Relaxed structures from a DFT study of SiH3 adsorbed on Si-terminated MnP-type RhSi(011) (axes b < a < c) precovered with 8.8 CH3 per nm²

They can include metastable forms and reference structures, such as a clean host or a free molecule. Learned potentials proposed many of the starting structures, and made any amorphous part.

A slab (C14H45Rh48Si49), relaxed in rev-vdW-DF2 with the first 48 atoms held:
156
Lattice="13.2151 0 0 -5.5688 11.9845 0 0 0 22.5" pbc="T T F"
Si 12.645 1.027 6
Si 5.431 1.414 6
Si 7.949 4.023 6
Si 0.735 4.41 6
Si 3.253 7.019 6
Si 9.255 7.406 6
Si -1.443 10.016 6
Si 4.559 10.403 6
Rh 10.353 0.718 6.726
Rh 1.421 2.201 6.726
Rh 5.657 3.714 6.726
Rh 9.94 5.197 6.726
Rh 0.961 6.71 6.726
Rh 5.244 8.194 6.726
Rh -3.735 9.707 6.726
Rh 0.548 11.19 6.726
Rh 3.475 0.243 6.992
Rh 7.711 1.756 6.992
Rh -1.221 3.239 6.992
Rh 3.015 4.752 6.992
Rh 7.298 6.235 6.992
Rh -1.681 7.748 6.992
Rh 2.602 9.231 6.992
Rh 6.838 10.744 6.992
Si 3.701 2.543 7.718
Si 9.702 2.93 7.718
Si -0.995 5.539 7.718
Si 5.006 5.926 7.718
Si 7.524 8.535 7.718
Si 0.31 8.922 7.718
Si 2.828 11.531 7.718
Si -4.386 11.918 7.718
Si 0.161 2.173 8.795
Si 6.162 2.559 8.795
Si 8.68 5.169 8.795
Si 1.466 5.556 8.795
Si 3.984 8.165 8.795
Si -3.23 8.552 8.795
Si -0.712 11.161 8.795
Si 5.289 11.548 8.795
Rh 6.848 0.35 9.521
Rh 11.084 1.863 9.521
Rh 2.152 3.346 9.521
Rh 6.388 4.859 9.521
Rh -2.544 6.343 9.521
Rh 1.692 7.856 9.521
Rh 5.975 9.339 9.521
Rh -3.004 10.852 9.521
Rh -0.472 4.373 9.743
Rh 8.056 7.393 9.729
Rh -0.964 8.898 9.733
Rh 4.255 1.428 9.764
Rh 8.452 2.954 9.775
Rh 3.737 5.92 9.755
Rh 3.348 10.377 9.753
Rh 7.565 11.898 9.772
Si -0.269 6.696 10.44
Si 9.087 0.718 10.49
Si 1.958 1.064 10.461
Si 4.415 3.741 10.466
Si 10.481 4.083 10.481
Si 5.78 7.059 10.471
Si 8.258 9.688 10.525
Si 1.068 10.05 10.471
Si 11.598 0.759 11.625
Si 0.951 3.372 11.612
Si 9.414 6.354 11.646
Si 2.225 6.782 11.621
Si 4.787 9.376 11.629
Si -2.488 9.778 11.63
Si 5.614 0.342 11.683
Si 6.9 3.774 11.675
Rh 3.279 0.101 12.183
Rh 7.645 1.523 12.216
Rh 7.098 6.11 12.206
Rh -1.349 3.043 12.282
Rh 2.893 4.562 12.3
Rh -1.789 7.503 12.254
Rh 2.491 9.053 12.315
Rh 0.664 1.124 12.411
Rh 4.979 2.5 12.448
Rh 0.277 5.586 12.401
Rh 4.499 7.113 12.402
Rh -0.212 10.046 12.389
Rh 6.733 10.557 12.357
Rh 4.094 11.567 12.433
Rh 9.122 4.08 12.469
Rh 8.808 8.575 12.602
Si 9.794 1.915 13.319
Si 2.761 2.198 13.31
Si 5.13 4.922 13.28
Si -1.973 5.206 13.313
Si 0.452 7.892 13.284
Si -4.184 10.98 13.347
Si 1.798 11.22 13.276
Si 6.535 8.216 13.35
C -0.49 2.416 14.188
H 0.12 1.468 14.276
C 2.077 5.044 14.251
H 0.962 5.107 14.333
H 8.832 8.166 14.259
Si -2.665 8.269 14.276
C 3.284 8.582 14.266
C 5.969 11.066 14.312
H 6.891 2 14.429
C 5.791 2.056 14.399
H 3.706 7.556 14.384
H 4.859 11.014 14.413
C 8.473 4.601 14.476
H 4.072 9.288 14.531
H 11.833 0.1 14.568
H 0.148 3.215 14.571
H 8.304 5.676 14.63
H 2.47 6.01 14.571
H 5.384 1.076 14.663
H 7.544 4.054 14.652
H -2.11 9.584 14.727
H 11.915 2.22 14.892
H 2.355 4.283 14.982
H 2.485 8.648 15.004
H 5.474 2.808 15.121
H 6.362 10.383 15.067
C 9.683 1.748 15.226
C 2.724 2.059 15.213
H 9.229 4.254 15.178
C -1.787 5.088 15.214
C 5.107 5.081 15.187
C 0.406 7.852 15.199
C 1.607 11.283 15.178
C 6.476 8.078 15.261
C -4.206 11.042 15.265
H 3.146 1.071 15.44
H 4.726 6.079 15.437
H 8.63 1.935 15.483
H -1.84 4.039 15.52
H -0.798 5.465 15.506
H 6.832 7.067 15.503
H -0.572 7.487 15.536
H 0.59 10.987 15.478
H 7.371 0.294 15.589
H 9.943 0.741 15.575
H 6.099 4.979 15.645
H 1.163 7.193 15.646
H -2.724 7.502 15.556
H 0.537 8.862 15.61
H 2.322 10.584 15.636
H -4.839 11.87 15.614
H 1.723 2.117 15.659
H 3.368 2.797 15.708
H 4.434 4.352 15.655
H 5.482 8.209 15.708
H 7.167 8.785 15.739
H -4.601 10.11 15.693
H -3.197 11.191 15.666
H 10.272 2.474 15.802
H -2.54 5.645 15.779

A slab (C14H45Rh48Si49), relaxed in rev-vdW-DF2 with the first 48 atoms held:
156
Lattice="13.2151 0 0 -5.5688 11.9845 0 0 0 22.5" pbc="T T F"
Si 12.645 1.027 6
Si 5.431 1.414 6
Si 7.949 4.023 6
Si 0.735 4.41 6
Si 3.253 7.019 6
Si 9.255 7.406 6
Si -1.443 10.016 6
Si 4.559 10.403 6
Rh 10.353 0.718 6.726
Rh 1.421 2.201 6.726
Rh 5.657 3.714 6.726
Rh 9.94 5.197 6.726
Rh 0.961 6.71 6.726
Rh 5.244 8.194 6.726
Rh -3.735 9.707 6.726
Rh 0.548 11.19 6.726
Rh 3.475 0.243 6.992
Rh 7.711 1.756 6.992
Rh -1.221 3.239 6.992
Rh 3.015 4.752 6.992
Rh 7.298 6.235 6.992
Rh -1.681 7.748 6.992
Rh 2.602 9.231 6.992
Rh 6.838 10.744 6.992
Si 3.701 2.543 7.718
Si 9.702 2.93 7.718
Si -0.995 5.539 7.718
Si 5.006 5.926 7.718
Si 7.524 8.535 7.718
Si 0.31 8.922 7.718
Si 2.828 11.531 7.718
Si -4.386 11.918 7.718
Si 0.161 2.173 8.795
Si 6.162 2.559 8.795
Si 8.68 5.169 8.795
Si 1.466 5.556 8.795
Si 3.984 8.165 8.795
Si -3.23 8.552 8.795
Si -0.712 11.161 8.795
Si 5.289 11.548 8.795
Rh 6.848 0.35 9.521
Rh 11.084 1.863 9.521
Rh 2.152 3.346 9.521
Rh 6.388 4.859 9.521
Rh -2.544 6.343 9.521
Rh 1.692 7.856 9.521
Rh 5.975 9.339 9.521
Rh -3.004 10.852 9.521
Rh 4.227 1.384 9.749
Rh -0.471 4.381 9.707
Rh 3.342 10.367 9.733
Rh 8.433 2.916 9.759
Rh 3.748 5.925 9.791
Rh 8.04 7.379 9.763
Rh -0.961 8.897 9.758
Rh 7.588 11.953 9.767
Si 1.05 10.072 10.446
Si 9.105 0.712 10.471
Si 1.97 1.086 10.473
Si 4.403 3.714 10.479
Si 10.461 4.059 10.467
Si -0.277 6.686 10.488
Si 5.761 7.08 10.518
Si 8.221 9.716 10.462
Si 5.655 0.405 11.619
Si 0.928 3.353 11.63
Si 6.913 3.803 11.636
Si 9.459 6.355 11.612
Si 2.239 6.763 11.626
Si 4.789 9.379 11.633
Si -2.47 9.763 11.608
Si 11.603 0.758 11.692
Rh -1.396 3.113 12.162
Rh 6.794 10.517 12.185
Rh 3.367 0.04 12.285
Rh 7.589 1.594 12.327
Rh 2.853 4.54 12.338
Rh 7.185 6.062 12.349
Rh -1.81 7.547 12.298
Rh 2.447 9.062 12.258
Rh 4.956 2.612 12.416
Rh 9.204 4.105 12.437
Rh 8.821 8.572 12.407
Rh -0.179 10.104 12.431
Rh 4.074 11.558 12.399
Rh 0.616 1.073 12.457
Rh 0.288 5.598 12.462
Rh 4.509 7.107 12.573
Si 9.882 1.895 13.274
Si 2.717 2.197 13.307
Si -1.95 5.203 13.282
Si 0.435 7.928 13.32
Si 6.594 8.323 13.336
Si -4.309 10.911 13.318
Si 1.846 11.252 13.29
Si 5.135 4.902 13.356
C 1.923 5.013 14.242
C -2.728 8.024 14.209
C -1.379 11.359 14.197
C 6.873 2.097 14.295
H 0.796 5.035 14.34
C 8.02 5.545 14.284
H 4.188 7.024 14.26
H 9.371 8.171 14.28
Si 3.483 8.563 14.283
H -0.759 10.412 14.293
H 5.777 1.971 14.439
H 8.478 4.526 14.387
C -0.021 1.576 14.463
H 7.122 3.134 14.522
H 4.812 0.175 14.6
H 12.31 0.96 14.642
H -0.266 2.637 14.595
H 2.312 5.968 14.602
H 8.791 6.264 14.555
H -2.282 8.943 14.595
H 4.454 9.589 14.771
H -2.56 7.206 14.913
H -2.199 11.15 14.885
H 7.349 1.453 15.032
H 2.188 4.233 14.954
H 7.234 5.567 15.039
H 0.759 1.299 15.169
C 10.031 1.792 15.177
C 2.928 2.119 15.216
C -1.897 5.039 15.191
C 0.304 7.873 15.229
C -4.395 10.78 15.226
C 1.832 11.194 15.204
C 5.098 4.804 15.272
C 6.659 8.317 15.254
H -1.377 4.092 15.399
H 10.091 0.747 15.516
H 2.937 1.069 15.528
H 10.916 2.316 15.549
H 3.903 2.546 15.481
H -0.748 7.726 15.493
H 2.767 8.166 15.532
H 1.897 10.152 15.54
H 7.753 10.884 15.468
H 9.147 2.259 15.636
H 4.048 4.71 15.575
H 7.664 8.028 15.594
H -4.046 9.82 15.622
H 2.709 11.717 15.609
H 5.654 3.958 15.695
H 10.323 4.978 15.656
H 5.478 5.726 15.73
H -1.321 5.833 15.681
H 0.884 7.058 15.678
H 5.94 7.606 15.683
H 0.622 8.814 15.692
H 6.432 9.309 15.66
H 0.931 11.625 15.66
H 2.161 2.627 15.813
H -3.87 11.582 15.759

A slab (C14H45Rh48Si49), relaxed in rev-vdW-DF2 with the first 48 atoms held:
156
Lattice="13.2151 0 0 -5.5688 11.9845 0 0 0 22.5" pbc="T T F"
Si 12.645 1.027 6
Si 5.431 1.414 6
Si 7.949 4.023 6
Si 0.735 4.41 6
Si 3.253 7.019 6
Si 9.255 7.406 6
Si -1.443 10.016 6
Si 4.559 10.403 6
Rh 10.353 0.718 6.726
Rh 1.421 2.201 6.726
Rh 5.657 3.714 6.726
Rh 9.94 5.197 6.726
Rh 0.961 6.71 6.726
Rh 5.244 8.194 6.726
Rh -3.735 9.707 6.726
Rh 0.548 11.19 6.726
Rh 3.475 0.243 6.992
Rh 7.711 1.756 6.992
Rh -1.221 3.239 6.992
Rh 3.015 4.752 6.992
Rh 7.298 6.235 6.992
Rh -1.681 7.748 6.992
Rh 2.602 9.231 6.992
Rh 6.838 10.744 6.992
Si 3.701 2.543 7.718
Si 9.702 2.93 7.718
Si -0.995 5.539 7.718
Si 5.006 5.926 7.718
Si 7.524 8.535 7.718
Si 0.31 8.922 7.718
Si 2.828 11.531 7.718
Si -4.386 11.918 7.718
Si 0.161 2.173 8.795
Si 6.162 2.559 8.795
Si 8.68 5.169 8.795
Si 1.466 5.556 8.795
Si 3.984 8.165 8.795
Si -3.23 8.552 8.795
Si -0.712 11.161 8.795
Si 5.289 11.548 8.795
Rh 6.848 0.35 9.521
Rh 11.084 1.863 9.521
Rh 2.152 3.346 9.521
Rh 6.388 4.859 9.521
Rh -2.544 6.343 9.521
Rh 1.692 7.856 9.521
Rh 5.975 9.339 9.521
Rh -3.004 10.852 9.521
Rh -0.464 4.378 9.699
Rh 8.049 7.383 9.714
Rh 3.34 10.368 9.73
Rh 4.229 1.389 9.754
Rh 8.455 2.947 9.816
Rh 3.753 5.931 9.799
Rh -0.964 8.899 9.758
Rh 7.587 11.951 9.768
Si 1.045 10.074 10.45
Si 9.098 0.717 10.48
Si 1.97 1.087 10.475
Si 4.407 3.713 10.492
Si 10.489 4.079 10.455
Si -0.284 6.693 10.471
Si 5.772 7.079 10.493
Si 8.226 9.708 10.469
Si 5.65 0.399 11.625
Si 0.932 3.35 11.644
Si 9.421 6.337 11.62
Si 2.224 6.75 11.637
Si 4.776 9.376 11.627
Si -2.479 9.755 11.613
Si 11.59 0.749 11.701
Si 6.908 3.815 11.682
Rh -1.408 3.111 12.142
Rh 7.096 6.153 12.205
Rh 6.788 10.504 12.186
Rh 3.357 0.036 12.295
Rh -1.831 7.516 12.289
Rh 2.43 9.062 12.251
Rh 7.569 1.579 12.364
Rh 4.957 2.603 12.437
Rh 2.867 4.537 12.359
Rh 0.272 5.588 12.405
Rh 8.818 8.562 12.417
Rh -0.196 10.094 12.433
Rh 4.061 11.547 12.397
Rh 0.606 1.064 12.454
Rh 9.144 4.104 12.485
Rh 4.473 7.109 12.546
Si 9.857 1.887 13.299
Si 2.703 2.205 13.314
Si 5.162 4.927 13.334
Si -1.95 5.174 13.287
Si 0.417 7.904 13.309
Si 6.591 8.294 13.328
Si -4.312 10.899 13.319
Si 1.834 11.232 13.302
H 4.195 7.021 14.228
C -2.748 7.965 14.208
C -1.397 11.357 14.207
C 6.76 2.03 14.299
C 2.11 4.991 14.326
H 9.344 8.031 14.289
Si 3.493 8.568 14.265
H -0.8 10.395 14.297
H 5.644 2.014 14.381
C -0.039 1.549 14.46
H 1.056 4.696 14.496
C 8.678 4.811 14.483
H 2.229 6.057 14.529
H 4.81 0.162 14.607
H 12.281 0.948 14.622
H -0.265 2.612 14.607
H 7.104 3.018 14.592
H 7.601 4.755 14.62
H -2.342 8.903 14.591
H 8.979 5.839 14.706
H 4.486 9.578 14.751
H -2.519 7.16 14.91
H -2.219 11.167 14.898
H 7.1 1.307 15.039
H 2.703 4.441 15.056
H 0.73 1.245 15.166
C 10.019 1.645 15.19
C 2.867 2.165 15.223
H 9.17 4.119 15.175
C 5.318 4.885 15.249
C -1.631 5.031 15.176
C 0.299 7.874 15.222
C 6.666 8.205 15.245
C -4.415 10.753 15.225
C 1.834 11.14 15.219
H 10.265 0.599 15.427
H -1.551 3.961 15.405
H -0.668 5.495 15.416
H 3.814 2.645 15.508
H -0.739 7.675 15.505
H 7.622 7.747 15.546
H 2.796 8.156 15.521
H 1.996 10.103 15.538
H 7.733 10.88 15.459
H 2.908 1.125 15.568
H 6.119 5.551 15.59
H -4.093 9.777 15.606
H 2.659 11.734 15.636
H 9.052 1.884 15.656
H 10.783 2.282 15.652
H 5.514 3.887 15.66
H 4.379 5.259 15.681
H 0.927 7.104 15.686
H 5.855 7.59 15.654
H 0.576 8.844 15.652
H 6.602 9.198 15.703
H 0.896 11.471 15.684
H 2.057 2.67 15.762
H -2.39 5.451 15.848
H -3.876 11.534 15.775

A slab (C14H45Rh48Si49), relaxed in rev-vdW-DF2 with the first 48 atoms held:
156
Lattice="13.2151 0 0 -5.5688 11.9845 0 0 0 22.5" pbc="T T F"
Si 12.645 1.027 6
Si 5.431 1.414 6
Si 7.949 4.023 6
Si 0.735 4.41 6
Si 3.253 7.019 6
Si 9.255 7.406 6
Si -1.443 10.016 6
Si 4.559 10.403 6
Rh 10.353 0.718 6.726
Rh 1.421 2.201 6.726
Rh 5.657 3.714 6.726
Rh 9.94 5.197 6.726
Rh 0.961 6.71 6.726
Rh 5.244 8.194 6.726
Rh -3.735 9.707 6.726
Rh 0.548 11.19 6.726
Rh 3.475 0.243 6.992
Rh 7.711 1.756 6.992
Rh -1.221 3.239 6.992
Rh 3.015 4.752 6.992
Rh 7.298 6.235 6.992
Rh -1.681 7.748 6.992
Rh 2.602 9.231 6.992
Rh 6.838 10.744 6.992
Si 3.701 2.543 7.718
Si 9.702 2.93 7.718
Si -0.995 5.539 7.718
Si 5.006 5.926 7.718
Si 7.524 8.535 7.718
Si 0.31 8.922 7.718
Si 2.828 11.531 7.718
Si -4.386 11.918 7.718
Si 0.161 2.173 8.795
Si 6.162 2.559 8.795
Si 8.68 5.169 8.795
Si 1.466 5.556 8.795
Si 3.984 8.165 8.795
Si -3.23 8.552 8.795
Si -0.712 11.161 8.795
Si 5.289 11.548 8.795
Rh 6.848 0.35 9.521
Rh 11.084 1.863 9.521
Rh 2.152 3.346 9.521
Rh 6.388 4.859 9.521
Rh -2.544 6.343 9.521
Rh 1.692 7.856 9.521
Rh 5.975 9.339 9.521
Rh -3.004 10.852 9.521
Rh 4.224 1.382 9.745
Rh 3.743 5.92 9.719
Rh -0.965 8.904 9.739
Rh 7.555 11.894 9.737
Rh 8.434 2.911 9.764
Rh -0.437 4.433 9.769
Rh 8.037 7.373 9.761
Rh 3.35 10.372 9.762
Si 1.067 10.062 10.441
Si 9.112 0.709 10.494
Si 1.946 1.068 10.459
Si 4.401 3.712 10.465
Si 10.477 4.059 10.459
Si -0.278 6.738 10.478
Si 5.745 7.069 10.505
Si 8.233 9.701 10.458
Si 5.678 0.386 11.645
Si 11.632 0.797 11.648
Si 6.912 3.754 11.633
Si 9.454 6.349 11.607
Si 2.236 6.728 11.629
Si 4.768 9.337 11.623
Si -2.454 9.79 11.615
Si 0.947 3.364 11.693
Rh -1.382 3.108 12.162
Rh 2.984 4.529 12.186
Rh 3.381 0.068 12.314
Rh 7.177 6.022 12.321
Rh -1.82 7.559 12.265
Rh 2.446 9.009 12.299
Rh 6.719 10.549 12.305
Rh 0.695 1.077 12.387
Rh 7.629 1.572 12.356
Rh 4.968 2.569 12.398
Rh 9.205 4.104 12.414
Rh 8.802 8.575 12.402
Rh -0.158 10.087 12.377
Rh 4.11 11.552 12.428
Rh 0.293 5.525 12.474
Rh 4.528 7.072 12.587
Si 9.947 1.939 13.274
Si 2.681 2.267 13.272
Si 5.136 4.841 13.339
Si -1.937 5.173 13.313
Si 0.387 7.91 13.328
Si 6.599 8.233 13.344
Si -4.219 10.9 13.271
Si 1.86 11.216 13.307
C 8.006 5.467 14.243
H 4.205 6.825 14.24
C -2.771 8.026 14.173
C 6.013 11.19 14.239
H 8.557 4.489 14.316
H 9.327 8.184 14.257
Si 3.396 8.325 14.33
C -1.464 11.722 14.313
C 7.049 2.067 14.372
H 4.902 11.232 14.369
H 11.974 0.202 14.464
H 5 0.334 14.488
C 1.039 5.236 14.486
H -1.215 10.665 14.51
H 5.983 1.87 14.572
H 7.228 3.126 14.557
H 2.13 5.313 14.566
H 8.706 6.236 14.569
H -2.321 8.934 14.573
H 0.718 4.215 14.708
H -2.612 7.2 14.867
H 3.341 0.033 15.03
H 7.214 5.363 14.986
H 4.277 9.293 15.035
H 6.35 10.488 14.998
H 7.634 1.482 15.083
C 10.142 1.89 15.177
C 2.545 2.354 15.176
C 5.019 4.646 15.243
C -2.008 5.039 15.22
H 0.581 5.927 15.192
C 0.082 8.16 15.211
C -4.256 10.774 15.179
C 1.812 11.122 15.22
C 6.683 8.083 15.262
H 11.202 1.998 15.442
H -0.21 9.208 15.369
H 2.278 3.359 15.518
H -1.511 4.088 15.458
H 3.945 4.671 15.476
H -0.755 7.541 15.546
H 2.658 7.698 15.463
H 8.205 10.042 15.48
H 1.771 10.07 15.527
H 9.774 0.956 15.621
H 1.783 1.657 15.553
H 3.512 2.094 15.63
H 9.593 2.727 15.631
H 5.421 3.693 15.611
H 10.189 5.002 15.626
H 6.114 7.195 15.56
H 7.721 7.936 15.594
H -3.304 10.466 15.624
H 2.73 11.553 15.646
H -4.54 11.744 15.615
H -1.453 5.824 15.748
H 0.953 11.63 15.677
H 5.487 5.46 15.814
H 6.262 8.924 15.822
H 0.938 7.953 15.858

A slab (C14H45Rh48Si49), relaxed in rev-vdW-DF2 with the first 48 atoms held:
156
Lattice="13.2151 0 0 -5.5688 11.9845 0 0 0 22.5" pbc="T T F"
Si 12.645 1.027 6
Si 5.431 1.414 6
Si 7.949 4.023 6
Si 0.735 4.41 6
Si 3.253 7.019 6
Si 9.255 7.406 6
Si -1.443 10.016 6
Si 4.559 10.403 6
Rh 10.353 0.718 6.726
Rh 1.421 2.201 6.726
Rh 5.657 3.714 6.726
Rh 9.94 5.197 6.726
Rh 0.961 6.71 6.726
Rh 5.244 8.194 6.726
Rh -3.735 9.707 6.726
Rh 0.548 11.19 6.726
Rh 3.475 0.243 6.992
Rh 7.711 1.756 6.992
Rh -1.221 3.239 6.992
Rh 3.015 4.752 6.992
Rh 7.298 6.235 6.992
Rh -1.681 7.748 6.992
Rh 2.602 9.231 6.992
Rh 6.838 10.744 6.992
Si 3.701 2.543 7.718
Si 9.702 2.93 7.718
Si -0.995 5.539 7.718
Si 5.006 5.926 7.718
Si 7.524 8.535 7.718
Si 0.31 8.922 7.718
Si 2.828 11.531 7.718
Si -4.386 11.918 7.718
Si 0.161 2.173 8.795
Si 6.162 2.559 8.795
Si 8.68 5.169 8.795
Si 1.466 5.556 8.795
Si 3.984 8.165 8.795
Si -3.23 8.552 8.795
Si -0.712 11.161 8.795
Si 5.289 11.548 8.795
Rh 6.848 0.35 9.521
Rh 11.084 1.863 9.521
Rh 2.152 3.346 9.521
Rh 6.388 4.859 9.521
Rh -2.544 6.343 9.521
Rh 1.692 7.856 9.521
Rh 5.975 9.339 9.521
Rh -3.004 10.852 9.521
Rh -0.465 4.377 9.698
Rh 8.059 7.401 9.735
Rh 3.349 10.376 9.735
Rh 4.254 1.413 9.782
Rh 8.451 2.962 9.811
Rh 3.739 5.925 9.755
Rh -0.948 8.93 9.794
Rh 7.597 11.958 9.772
Si -0.284 6.7 10.444
Si 9.073 0.734 10.498
Si 1.99 1.068 10.504
Si 4.418 3.745 10.466
Si 10.49 4.086 10.467
Si 5.78 7.061 10.482
Si 8.24 9.714 10.485
Si 1.081 10.071 10.47
Si 5.637 0.364 11.645
Si 0.925 3.352 11.645
Si 9.396 6.326 11.635
Si 2.198 6.763 11.632
Si 4.777 9.38 11.648
Si 11.599 0.752 11.692
Si 6.926 3.814 11.695
Si -2.524 9.756 11.654
Rh -1.413 3.112 12.139
Rh 7.08 6.143 12.234
Rh 6.793 10.519 12.183
Rh 3.295 0.105 12.293
Rh 7.63 1.545 12.319
Rh 2.905 4.548 12.3
Rh -1.819 7.475 12.296
Rh 2.455 9.055 12.276
Rh 5 2.534 12.442
Rh 0.264 5.577 12.372
Rh 4.464 7.115 12.393
Rh 4.076 11.549 12.381
Rh 0.596 1.091 12.466
Rh 9.146 4.073 12.518
Rh -0.287 10.073 12.457
Rh 8.77 8.547 12.551
Si 9.881 1.873 13.297
Si 2.728 2.255 13.312
Si 5.165 4.949 13.283
Si -1.946 5.145 13.341
Si 0.404 7.9 13.311
Si 6.472 8.308 13.337
Si 1.834 11.185 13.274
Si -4.344 10.925 13.364
H 8.619 8.245 14.205
C 3.259 8.64 14.24
H 7.121 1.784 14.302
C 6.03 2.038 14.277
C 2.27 5.032 14.307
Si -3 7.697 14.307
C -1.111 10.864 14.295
H -1.767 11.773 14.278
H 3.693 7.621 14.37
C -0.025 1.606 14.468
H 1.244 4.692 14.515
H 2.329 6.109 14.461
H 4.044 9.366 14.468
H 12.282 1.028 14.644
H -0.224 2.672 14.616
C 8.543 4.412 14.569
H 5.503 1.171 14.676
H 8.156 5.428 14.696
H -1.718 10.063 14.72
H 7.753 3.696 14.797
H 5.946 2.898 14.942
H 2.923 4.545 15.029
H 2.47 8.717 14.987
H -0.298 11.133 14.973
H 9.697 6.552 15.09
H 0.747 1.283 15.161
C 9.995 1.59 15.185
C 2.866 2.221 15.222
C -1.491 4.899 15.199
C 5.282 5.137 15.185
C 0.392 7.779 15.221
C 6.339 8.411 15.249
C 1.991 11.248 15.182
H 9.383 4.258 15.252
H -0.417 5.089 15.323
C -4.317 10.847 15.277
H 10.315 0.561 15.403
H -2.455 8.578 15.381
H 3.06 11.162 15.423
H 3.817 2.685 15.507
H -1.669 3.851 15.467
H 6.322 5.311 15.488
H 4.703 6.029 15.46
H -0.533 7.278 15.527
H 7.195 0.199 15.621
H 2.9 1.179 15.566
H 8.993 1.732 15.615
H 5.351 8.138 15.635
H 6.568 9.432 15.583
H 7.922 11.215 15.626
H 10.682 2.272 15.699
H 1.226 7.22 15.664
H 7.078 7.728 15.696
H 0.37 8.787 15.661
H -4.183 9.83 15.656
H 1.475 10.414 15.673
H -3.54 11.475 15.73
H 2.056 2.73 15.756
H 4.89 4.299 15.775
H -2.03 5.525 15.92

A slab (C14H42Rh48Si48), relaxed in rev-vdW-DF2 with the first 48 atoms held:
152
Lattice="13.2151 0 0 -5.5688 11.9845 0 0 0 22.5" pbc="T T F"
Si 12.645 1.027 6
Si 5.431 1.414 6
Si 7.949 4.023 6
Si 0.735 4.41 6
Si 3.253 7.019 6
Si 9.255 7.406 6
Si -1.443 10.016 6
Si 4.559 10.403 6
Rh 10.353 0.718 6.726
Rh 1.421 2.201 6.726
Rh 5.657 3.714 6.726
Rh 9.94 5.197 6.726
Rh 0.961 6.71 6.726
Rh 5.244 8.194 6.726
Rh -3.735 9.707 6.726
Rh 0.548 11.19 6.726
Rh 3.475 0.243 6.992
Rh 7.711 1.756 6.992
Rh -1.221 3.239 6.992
Rh 3.015 4.752 6.992
Rh 7.298 6.235 6.992
Rh -1.681 7.748 6.992
Rh 2.602 9.231 6.992
Rh 6.838 10.744 6.992
Si 3.701 2.543 7.718
Si 9.702 2.93 7.718
Si -0.995 5.539 7.718
Si 5.006 5.926 7.718
Si 7.524 8.535 7.718
Si 0.31 8.922 7.718
Si 2.828 11.531 7.718
Si -4.386 11.918 7.718
Si 0.161 2.173 8.795
Si 6.162 2.559 8.795
Si 8.68 5.169 8.795
Si 1.466 5.556 8.795
Si 3.984 8.165 8.795
Si -3.23 8.552 8.795
Si -0.712 11.161 8.795
Si 5.289 11.548 8.795
Rh 6.848 0.35 9.521
Rh 11.084 1.863 9.521
Rh 2.152 3.346 9.521
Rh 6.388 4.859 9.521
Rh -2.544 6.343 9.521
Rh 1.692 7.856 9.521
Rh 5.975 9.339 9.521
Rh -3.004 10.852 9.521
Rh -0.467 4.385 9.714
Rh 3.733 5.905 9.74
Rh 8.046 7.374 9.748
Rh 3.359 10.377 9.693
Rh 4.229 1.385 9.751
Rh 8.433 2.919 9.754
Rh -0.959 8.908 9.771
Rh 7.587 11.957 9.757
Si 1.07 10.065 10.45
Si 9.101 0.72 10.461
Si 1.972 1.085 10.482
Si 4.412 3.714 10.475
Si 10.466 4.066 10.471
Si -0.281 6.696 10.5
Si 5.772 7.06 10.468
Si 8.228 9.71 10.455
Si 5.652 0.4 11.624
Si 0.92 3.356 11.649
Si -2.492 9.757 11.647
Si 11.604 0.789 11.688
Si 6.932 3.825 11.655
Si 9.481 6.382 11.66
Si 2.228 6.803 11.652
Si 4.752 9.393 11.684
Rh 2.436 9.134 12.135
Rh 6.782 10.543 12.142
Rh -1.396 3.13 12.178
Rh 3.364 0.052 12.295
Rh 7.582 1.593 12.33
Rh 2.872 4.56 12.297
Rh 4.971 2.619 12.422
Rh 9.211 4.105 12.417
Rh 7.19 6.103 12.357
Rh 4.492 7.088 12.372
Rh -1.782 7.571 12.361
Rh 8.773 8.588 12.406
Rh -0.19 10.12 12.425
Rh 4.083 11.586 12.38
Rh 0.612 1.069 12.468
Rh 0.289 5.594 12.457
Si 9.87 1.899 13.279
Si 2.721 2.215 13.3
Si 5.148 4.944 13.29
Si -1.963 5.23 13.305
Si 0.547 7.957 13.275
Si 6.447 8.34 13.256
Si -4.317 10.883 13.321
Si 1.893 11.202 13.283
C 2.037 5.081 14.23
C -1.346 11.434 14.213
C 6.794 2.06 14.288
H 0.913 5.106 14.349
H -0.726 10.493 14.307
H 5.683 2.167 14.372
C 7.9 5.822 14.378
C -2.387 8.078 14.368
C -0.034 1.55 14.478
H 2.428 6.051 14.545
H 8.839 6.358 14.527
H -3.468 7.935 14.542
H 4.855 0.255 14.593
H 12.267 0.973 14.633
H -0.231 2.619 14.634
H 7.22 3.011 14.618
H 8.08 4.76 14.623
H -2.16 9.124 14.568
H -2.163 11.24 14.911
H 7.053 1.277 15.004
H 2.332 4.323 14.951
H 7.16 6.209 15.083
H -1.857 7.456 15.091
C 6.051 8.61 15.105
H 0.725 1.215 15.182
C 9.986 1.764 15.182
C 2.869 2.136 15.213
C 5.112 4.917 15.199
C -1.949 5.048 15.209
C 0.749 7.903 15.175
H 5.7 9.648 15.216
C -4.423 10.688 15.221
C 1.994 11.04 15.184
H -1.535 4.053 15.419
H 1.814 7.976 15.438
H 2.429 10.048 15.372
H 10.109 0.716 15.493
H 2.807 1.088 15.524
H 3.858 2.505 15.518
H 4.184 4.459 15.549
H 5.247 7.945 15.451
H 7.725 10.807 15.46
H 9.056 2.151 15.626
H 10.821 2.337 15.596
H 5.953 4.364 15.635
H 5.141 5.943 15.594
H 0.354 6.978 15.613
H 0.229 8.756 15.634
H -4.109 9.69 15.552
H 2.665 11.787 15.625
H 10.263 5.101 15.658
H -1.304 5.78 15.712
H 1.023 11.092 15.698
H 2.105 2.688 15.775
H 6.931 8.471 15.751
H -3.874 11.434 15.811
